Simulation summary

We ran transition-state theory on HSE06-D3(BJ)//r2SCAN+rVV10 on the reaction O-H* + Ru(dmpd)2 → O-Ru(dmpd)* + Hdmpd (Ru(dmpd)2 = bis(2,4-dimethylpentadienyl)ruthenium) at a full inhibitor layer of bis(dimethylamino)dimethylsilane (bound by SiMe2(NMe2)2 + H* → SiC4H12N* + C2H7N; 0.7 per nm²) on methylated a-SiO₂ representing SiOCH, with surface densities of 2.8 nm⁻² for Si-CH₃ and 1.4 nm⁻² for OH (in-plane cell area 1.45 nm², pressure of the gas 10 Pa) (remark: not checked against measurements; a higher saddle may lie on the way; from a constrained structure, not a true saddle; one patch of a glass that a learned potential made; the slab may have a lower form; the true top may be higher; with estimated vibrations) and found that its common logarithm of the net per-site reaction rate in s⁻¹ at 150 °C, competition from other reactions ignored is -27.5, its common logarithm of the net per-site reaction rate in s⁻¹ at 250 °C, competition from other reactions ignored is -22.4 and its common logarithm of the net per-site reaction rate in s⁻¹ at 350 °C, competition from other reactions ignored is -18.9.

When the reaction O-H* + Ru(PhEt)(Et-chd) → O-Ru(PhEt)(Et-chd·H)* (Ru(PhEt)(Et-chd) = (1-ethyl-1,4-cyclohexadiene)(ethylbenzene)ruthenium) on a-HfO₂ (6.7 OH/nm²) (in-plane cell area 1.19 nm², pressure of the gas 10 Pa) is calculated with transition-state theory on ωB97M-V//r2SCAN+rVV10 (remark: r2SCAN+rVV10 missed its lab check on sticking probabilities; a lower path may exist; a structure isn't fully relaxed; crowded by its periodic images; one patch of a glass that a learned potential made; the product can fall back, so it assumes a further step that takes 1 s), the common logarithm of the net per-site reaction rate in s⁻¹ at 150 °C, competition from other reactions ignored is -8.4, the common logarithm of the net per-site reaction rate in s⁻¹ at 250 °C, competition from other reactions ignored is -8.1, the common logarithm of the net per-site reaction rate in s⁻¹ at 350 °C, competition from other reactions ignored is -9.4 and the common logarithm of the net per-site reaction rate in s⁻¹ at 450 °C, competition from other reactions ignored is -10.4.

When the reaction OH* + aniline → NHPh* + H2O on β-phase Si₃N₄(0001) covered by 6.0 OH and 6.0 NH per nm² (in-plane cell area 1.50 nm², pressure of the gas 10 Pa) is calculated with transition-state theory on r2SCAN+rVV10 (remark: this method missed its lab check on sticking probabilities; the slab has a lower form), the common logarithm of the net per-site reaction rate in s⁻¹ at 150 °C, competition from other reactions ignored is -23.4, the common logarithm of the net per-site reaction rate in s⁻¹ at 250 °C, competition from other reactions ignored is -19.2, the common logarithm of the net per-site reaction rate in s⁻¹ at 350 °C, competition from other reactions ignored is -16.3 and the common logarithm of the net per-site reaction rate in s⁻¹ at 450 °C, competition from other reactions ignored is -14.2.

When the reaction HfCp(NMe2)3 → C11H22HfN3* + H* (by C-H scission; HfCp(NMe2)3 = (cyclopentadienyl)tris(dimethylamido)hafnium) at a full inhibitor layer of 1,2,4-triazole (bound by triazole → C2H3N3*; 3.8 per nm²), less one molecule per cell, on bare Ru(0001) (1.57 nm² cell, gas at 10 Pa) is calculated with transition-state theory on rev-vdW-DF2//r2SCAN+rVV10 (remark: not checked against measurements; assumes that the H is carried off; with estimated vibrations), the common logarithm of the net per-site reaction rate in s⁻¹ at 150 °C, competition from other reactions ignored is -3.9, the common logarithm of the net per-site reaction rate in s⁻¹ at 250 °C, competition from other reactions ignored is -4.5 and the common logarithm of the net per-site reaction rate in s⁻¹ at 350 °C, competition from other reactions ignored is -4.8.

We ran transition-state theory on r2SCAN+rVV10 on the reaction Ru(chd)(CO)3 → C9H7O3Ru* + H* (by C-H scission; Ru(chd)(CO)3 = tricarbonyl(1,3-cyclohexadiene)ruthenium) on bare (110) face of tungsten (in-plane cell area 1.13 nm², pressure of the gas 10 Pa) (remark: this method missed its lab check on sticking probabilities; assumes that the H is carried off; with estimated vibrations) and found that its common logarithm of the net per-site reaction rate in s⁻¹ at 150 °C, competition from other reactions ignored is -6.9, its common logarithm of the net per-site reaction rate in s⁻¹ at 250 °C, competition from other reactions ignored is -3.1, its common logarithm of the net per-site reaction rate in s⁻¹ at 350 °C, competition from other reactions ignored is -0.5 and its common logarithm of the net per-site reaction rate in s⁻¹ at 450 °C, competition from other reactions ignored is 1.4.

We ran transition-state theory on r2SCAN+rVV10 on the reaction EtOH → OEt* + H* (by O-H scission; EtOH = ethanol) on a-Al₂O₃ (7.2 OH/nm²) (in-plane cell area 1.11 nm², pressure of the gas 10 Pa) (remark: this method missed its lab check on sticking probabilities; one patch of a glass that a learned potential made; the product can fall back, so it assumes a further step that takes 1 s; the product is barely a minimum; the slab has a lower form; with estimated vibrations) and found that its common logarithm of the net per-site reaction rate in s⁻¹ at 150 °C, competition from other reactions ignored is -6.5, its common logarithm of the net per-site reaction rate in s⁻¹ at 250 °C, competition from other reactions ignored is -7.6, its common logarithm of the net per-site reaction rate in s⁻¹ at 350 °C, competition from other reactions ignored is -8.6 and its common logarithm of the net per-site reaction rate in s⁻¹ at 450 °C, competition from other reactions ignored is -9.2.